Formula  Space group  Method  Result
SrCoRhO4  Pnma  DFT-r2SCAN  total magnetic moment per atom 0.00 μB per atom
TlCuVO4 (thallium copper vanadium oxide)  Pna2_1, no. 33  r2SCAN+U  total magnetic moment per atom 0.00 μB per atom
Si3As4O12  C2  r2SCAN+rVV10  B_0 29 GPa
Ti3C2Se  P6_3/mmc, no. 194  DFT-r2SCAN  computed band-gap energy 0.00 eV